With TM, we obtain for PtZrSnSe6 (P312) a directional harmonic mean hole mass ⟨1/mh*⟩⁻¹ of 0.464 m_e.
Calculations on Ca2CO4 (Pnma, #62) (constrained to the Ca2SiO4 lattice) with DFT (r2SCAN) yield a directional harmonic mean hole mass ⟨1/mh*⟩⁻¹ of 2.422 m_e.
With rev-vdW-DF2, we obtain for hexagonal Ge2Bi2Te5 (P-3m1, #164) (biaxial ε∥ = -1.6%, (0001) plane) a directional harmonic mean hole mass ⟨1/mh*⟩⁻¹ of 0.092 m_e, an elastic strain energy of 3.794 meV atom⁻¹ and an average in-plane normal stress (+ tensile, − compressive) of -1.212 GPa.
With DFT (r2SCAN), we obtain for Cu2SiSe3 (Cc, #9) (biaxial ε∥ = +1.5%, (010) plane) a directional harmonic mean hole mass ⟨1/mh*⟩⁻¹ of 0.347 m_e, an elastic strain energy of 3.555 meV atom⁻¹ and an average in-plane normal stress (+ tensile, − compressive) of 1.884 GPa.
Calculations on Ba3ZnAs2O (P4/mmm, #123) (at a pressure of 2 GPa) with DFT (LDA) yield a directional harmonic mean hole mass ⟨1/mh*⟩⁻¹ of 0.231 m_e.
With r²SCAN+D3(BJ), we obtain for W2MoS4Te2 (Cm, #8) ([010] axis strained uniaxially by -1%) a directional harmonic mean hole mass ⟨1/mh*⟩⁻¹ of 0.864 m_e, an elastic strain energy of 1.300 meV atom⁻¹ and a stress along the uniaxial loading direction (positive for tension) of -1.991 GPa.
With rev-vdW-DF2, we obtain for B2S2O9 (C2, #5) ((001) in-plane biaxial strain of +1.5%, no out-of-plane cell relaxation) (remark: doubtful) a directional harmonic mean hole mass ⟨1/mh*⟩⁻¹ of 2.870 m_e.
With rVV10, we obtain for C6H4Br2O2S (Pc, #7) (biaxial ε∥ = -2%, (001) plane) (remark: doubtful) a directional harmonic mean hole mass ⟨1/mh*⟩⁻¹ of 3.865 m_e.
With DFT (r2SCAN), we obtain for K2SnAs2 (Ibam, #72) a directional harmonic mean hole mass ⟨1/mh*⟩⁻¹ of 1.388 m_e.
With N12, we obtain for La2C2As4ClF (Pm, #6) (remark: doubtful: the gap is so narrow that the bands may be inverted) a directional harmonic mean hole mass ⟨1/mh*⟩⁻¹ of 0.500 m_e.
With optB88-vdW, we obtain for RbKCdTe (F-43m, #216) a directional harmonic mean hole mass ⟨1/mh*⟩⁻¹ of 0.461 m_e, a Voigt–Reuss–Hill shear modulus of 10.80 GPa, a Young's modulus E in the Hill approximation of 27.27 GPa, a stiffness matrix element C11 of 28.40 GPa and a stiffness matrix element C12 of 14.51 GPa.
Calculations on Sr3In2O6 (I4/mmm, #139) (biaxial ε∥ = +1.5%, (001) plane) with HLE16 yield a directional harmonic mean hole mass ⟨1/mh*⟩⁻¹ of 1.607 m_e.
Calculations on Ga2F3 (C2/m) with DFT (r2SCAN) (remark: doubtful) yield a directional harmonic mean hole mass ⟨1/mh*⟩⁻¹ of 1.730 m_e.
With r²SCAN+SOC, we obtain for Li4SnSiS6 (Cm) a directional harmonic mean hole mass ⟨1/mh*⟩⁻¹ of 1.146 m_e.
Calculations on SrSbVO5 (P-1, #2) with DFT (r2SCAN) yield a directional harmonic mean hole mass ⟨1/mh*⟩⁻¹ of 1.473 m_e.
Calculations on RbLi2BrCl2 (Immm, #71) ([010] axis strained uniaxially by -1.6%) with DFT (r2SCAN) (remark: doubtful) yield a directional harmonic mean hole mass ⟨1/mh*⟩⁻¹ of 1.549 m_e.